| Formula | Space group | Method | Remark | net magnetization [μ_B/atom] |
|---|---|---|---|---|
| Sr3Ni6Sb4As2 | Immm | r2SCAN meta-GGA | - | 0.00 |
| Ni7AsP2 | I4/mmm, no. 139 | r2SCAN meta-GGA | the magnetic order is undecided | 0.00 |
| Sr5Cr3O12F | P63 | r2SCAN+U | the magnetic order is undecided | 0.14 |
| La2Rh2Cd | P4/mbm, no. 127 | DFT-LDA | - | 0.00 |
| La3Mg7In4 | Immm, no. 71 | r2SCAN+rVV10 | - | 0.00 |
| HfSi2 | Fddd, no. 70 | r2SCAN meta-GGA | - | 0.00 |
| RaAg2BiSb | P4/nmm, no. 129 | r2SCAN+rVV10 | - | 0.00 |
| Sr7Cu16MgO24 | Cm | r2SCAN+U | - | 0.00 |
| HfZr2N4 | Pnma | r2SCAN meta-GGA | - | 0.00 |
| YAu3Ga2 | C2/m, no. 12 | r2SCAN meta-GGA | - | 0.00 |
| Ba24Mn7GaO40 | I-4m2, no. 119 | r2SCAN+U | the magnetic order is undecided | 0.06 |
| MoTeSe | P63mc, no. 186 | rev-vdW-DF2 | - | 0.00 |